Simulation summary

gaseous InH2(hmds), name: (bis(trimethylsilyl)amido)dihydridoindium | B2GP-PLYP-D3(BJ)//ωB97X-D3(BJ) (remark: not checked against measurements) | vertical ionization energy: 8.34 eV | adiabatic ionisation potential (AIP): 7.75 eV | adiabatic electron affinity E_ea: 0.81 eV | first VDE of the corresponding monoanion: 1.81 eV